Computed values

Calculations on Ce2Mn2Zn15 (R-3m) with DFT (r2SCAN) yield a density of 7.41 g/cm3, an energy relative to the most stable decomposition products of 7 meV atom⁻¹, a cohesion energy of 2.17 eV per atom and a density of states at the Fermi level of 0.45 per eV per atom.
Calculations on spinel Zr2CuS4 with DFT (r2SCAN) yield a density of 4.42 g/cm3, an energy relative to the most stable decomposition products of -1 meV atom⁻¹, a cohesion energy of 5.42 eV per atom and a density of states at the Fermi level of 0.40 per eV per atom.
With DFT (PBE), we obtain for Ni4Nb3Sb4 (P-43m, no. 215) a density of 7.81 g/cm3, an energy relative to the most stable decomposition products of 102 meV atom⁻¹, a cohesion energy of 4.80 eV per atom and a density of states at the Fermi level of 1.21 per eV per atom.
With r²SCAN+U, we obtain for CoFeF6 (P-1) a density of 3.85 g/cm3 and an energy relative to the most stable decomposition products of 2 meV atom⁻¹.
With r²SCAN+rVV10, we obtain for BCl3 (P63/m) (no spin) a density of 1.96 g/cm3 and a cohesion energy of 3.73 eV per atom. Measurements on BCl3 (hexagonal, P63) find a density of 1.8 g/cm³ (calculated from unit cell).
With r²SCAN+D4, we obtain for TaHfTeI7 (P2, no. 3) a density of 5.86 g/cm3 and an energy relative to the most stable decomposition products of 44 meV atom⁻¹.
With DFT (PBE), we obtain for YAsTe (Pnma, no. 62) a density of 6.33 g/cm3, an energy relative to the most stable decomposition products of -45 meV atom⁻¹ and a cohesion energy of 4.39 eV per atom.
Calculations on AgCs3Te (Cmc21, no. 36) with DFT (PBE) yield a density of 3.56 g/cm3, an energy relative to the most stable decomposition products of 82 meV atom⁻¹ and a cohesion energy of 1.96 eV per atom.